DFT results

Compound; Space group; Functional; Intensity reflection coefficient at 450 nm [%]; Intensity reflection coefficient at 550 nm [%]; Intensity reflection coefficient at 633 nm [%]; Intensity reflection coefficient at 650 nm [%]
ZnScTe; R-3m; r2SCAN+rVV10; 35; 33; 35; 35
Sr-Ni-In compound Sr3Ni2In3; Cmcm; DFT (r2SCAN); 52; 56; 58; 58